DFT results

- the second transition state in the aqueous cleavage of the Mo-O bond of MoO2(OH)-OMoO2OH (a cluster model of MoO3) by HCl, 3 further explicit waters, etchant at 1 mol/L, its parts already together, a path on which the metal first binds the new group; at this point: Mo-O breaks and H transfer: ωB97M-V/SMD//B3LYP-D4 Wiberg bond order between the central Mo and the leaving O 0.08, charge of the central Mo in Knizia's intrinsic atomic orbital scheme 1.79 e, IAO charge on the leaving O -0.63 e